Calculated properties

DFT-r2SCAN predicts that a (0001)-oriented surface of TiNbC2 (titanium niobium carbide) (space group R-3m) (terminated by half a layer of Ti over C) has a work function φ of 2.85 eV.

r²SCAN+rVV10 gives NiCoSe4 (nickel cobalt selenide) (space group C2/m) a layer exfoliation energy of 34.7 meV/Å^2, a per-atom exfoliation energy of 124 meV atom⁻¹, an exfoliation energy without layer relaxation of 45.2 meV/Å^2, an exfoliation energy for a more favorable stacking order of 35.5 meV/Å^2 and a single-layer electronic density of states at the Fermi energy of 0.38 per eV per atom.

r²SCAN+rVV10 with HSE06 band edges predicts that a phosphorus dopant on a sulfur site (P_S) in SrAu2S2 (strontium gold sulfide) (space group I41/amd) has a (0/1+) defect level above the top of the valence band of 0.51 eV, a (0/1+) defect level below the bottom of the conduction band of 1.92 eV, a (1-/0) defect level above the top of the valence band of 0.97 eV and a (1-/0) defect level below the bottom of the conduction band of 1.45 eV.

r²SCAN+rVV10 gives a (010)-oriented surface of Sr5Ge2P6 (space group Pbam) (terminated by Sr over P) an outward shift δz of outer Sr atoms with respect to mid-slab of -0.08 Å.

DFT-r2SCAN predicts that a neutral missing oxygen atom (v_O) in lutetium aluminium garnet (Lu3Al5O12) (space group Ia-3d) (O-rich conditions) has a ΔEf of 6.92 eV.

r²SCAN with HSE06 band edges predicts that Cl on O's site in SrCa5O6 (space group C2/m) (site 8j at 0.24 0.33 0.75, in the growth that favours it most) has a defect formation energy of the +1 charge state for EF at the valence band edge of -2.01 eV and a defect formation energy of the 0 charge state for EF at the valence band edge of 3.15 eV.

r²SCAN with HSE06 band edges gives a niobium dopant on a tungsten site (Nb_W) in YCuW2O8 (yttrium copper tungsten oxide) (space group P-1) (remark: further charges may be stable) a number of unpaired spins in charge state 0 of 1 and a number of unpaired spins in charge state -1 of 0.00.

DFT-r2SCAN predicts that a (010)-oriented surface of CaBiVO5 (calcium bismuth vanadium oxide) (space group Pbca) (terminated by Bi over O) has an average surface stress (fxx + fyy)/2 (positive in tension) of 0.4 N/m.

r²SCAN with HSE06 band edges gives an iron dopant on a zinc site (Fe_Zn) in orthorhombic Zn2BaAs2 (Wyck. 4c, x/a = 0.1, y/b = 0.25, z/c = 0.05) (remark: further charges may be stable) a ZPL for capture of a valence-band hole (initial charge state -1) of 0.58 eV, a relaxation energy for hole capture in charge state -1 of 0.16 eV, an avg. phonon energy (h⁺ capture at q = -1) of 18 meV, a lower limit of the Huang-Rhys parameter for hole capture at q = -1 of 8.9, a classical barrier for nonradiative hole capture in charge state -1 of 0.29 eV and a PL band maximum ħω_max for radiative capture of a VBM hole in charge state -1 of 0.42 eV.

r²SCAN with HSE06 band edges predicts that Ba3BO3As (space group P63/mmc) has a p-type pinning energy E_pin(p) − E_VBM of -0.50 eV and an EC − EF at the n-type dopability limit of -0.12 eV.

DFT-HSE06 predicts that a fluorine dopant on an oxygen site (F_O) in hexagonal zinc metatitanate (remark: further charges may be stable) has a (0/1+) defect level above the top of the valence band of 3.94 eV and a (0/1+) defect level below the bottom of the conduction band of 0.94 eV.

r²SCAN+U gives the (0001) surface of RbW3Cl9 (space group P-3) (ending in Rb over 6 Cl) an average surface stress (fxx + fyy)/2 (positive in tension) of -0.1 N/m.

r²SCAN with HSE06 band edges predicts that interstitial zirconium (Zr_i) in cubic zirconium oxide sulfide (under the most favorable growth conditions for the defect) has a defect formation energy of the +4 charge state for EF at the valence band edge of -1.30 eV, a defect formation energy of the +3 charge state for EF at the valence band edge of -0.44 eV, a defect formation energy of the +2 charge state for EF at the valence band edge of 1.30 eV, a defect formation energy of the +1 charge state for EF at the valence band edge of 3.86 eV, a defect formation energy of the 0 charge state for EF at the valence band edge of 6.75 eV and a defect formation energy of the -1 charge state for EF at the valence band edge of 10.88 eV.

r²SCAN with HSE06 band edges predicts that a missing beryllium atom (v_Be) in SrBe2N2 (strontium beryllium nitride) (space group I4/mcm) (under the most favorable growth conditions for the defect) has a ΔHf (EF = E_VBM + Eg/2) of 3.21 eV.

DFT-HSE06 predicts that a missing scandium atom adjacent to hydrogen at an interstitial site (v_Sc–H_i) in bixbyite scandium sesquioxide has a metastable (1-/0) defect level above the top of the valence band of 1.51 eV, a metastable (1-/0) defect level below the bottom of the conduction band of 4.19 eV, a metastable (2-/1-) defect level above the top of the valence band of 1.48 eV, a metastable (2-/1-) defect level below the bottom of the conduction band of 4.21 eV, a metastable (4-/3-) defect level above the top of the valence band of 4.27 eV and a metastable (4-/3-) defect level below the bottom of the conduction band of 1.43 eV.

DFT-r2SCAN predicts that a (001)-oriented surface of YCuSb2 (yttrium copper antimonide) (space group P4/nmm) (terminated by half a layer of Sb over Y) has a surface energy σ of 0.69 J/m2.

DFT-HSE06 gives a phosphorus dopant on a silicon site (P_Si) in zircon (ZrSiO4) (remark: some electrons of P_Si(-3) may be the host's own; shallow levels aren't counted) a min. stable charge state of -3 e.

DFT-r2SCAN gives an aluminum dopant on a zinc site adjacent to a magnesium dopant on a zinc site (Al_Zn–Mg_Zn) in indium gallium zinc oxide (InGaZnO4) (space group P2/m) (ordered alloy phase) a pairing energy for Al_Zn¹⁺ + Mg_Zn⁰ → (Al_Zn-Mg_Zn)¹⁺ (energy released on pairing) of 0.01 eV.

r²SCAN+rVV10 with HSE06 band edges gives Si on Al's site in Cu2Al2Te3Se (space group C2) (in the growth that favours it most) a defect formation energy of the +1 charge state for EF at the valence band edge of 0.11 eV, a defect formation energy of the 0 charge state for EF at the valence band edge of 1.43 eV, a defect formation energy of the -1 charge state for EF at the valence band edge of 2.75 eV, a defect formation energy of the -2 charge state for EF at the valence band edge of 5.18 eV and a defect formation energy of the -3 charge state for EF at the valence band edge of 7.28 eV.

r²SCAN with HSE06 band edges gives a cadmium-on-copper antisite (Cd_Cu) in wurtzite-stannite copper cadmium germanium sulfide (under the most favorable growth conditions for the defect) a defect formation energy of the +1 charge state for EF at the valence band edge of -0.23 eV and a defect formation energy of the 0 charge state for EF at the valence band edge of 1.42 eV.

DFT-HSE06 predicts that a (001)-oriented surface of Ru-In compound RuIn3 (space group P42/mnm) (terminated by RuIn over In, from the bulk band edges) has an E_vac − E_CBM of 3.87 eV.

DFT-r2SCAN predicts that a (011)-oriented surface of Ca-Ru-Zn compound CaRuZn (space group Imma) (terminated by Zn over Ca and, on the other side, terminated by Ca over Ru2Zn) has a mean specific surface energy of 1.04 J/m2 and a mean surface stress (fxx + fyy)/2 (tension positive) of 2.5 N/m.

DFT-r2SCAN gives a (101)-oriented surface of ZrNiSi (zirconium nickel silicide) (space group Pnma) (terminated by ZrSi over Zr) an outward shift δz of outer Zr atoms with respect to mid-slab of -0.27 Å and an outward shift δz of outer Si atoms with respect to mid-slab of -0.34 Å.

DFT-HSE06 gives Ge on Sb's site in TaRuSb (space group F-43m) a (1-/0) defect level above the top of the valence band of 0.01 eV and a (1-/0) defect level below the bottom of the conduction band of 1.28 eV.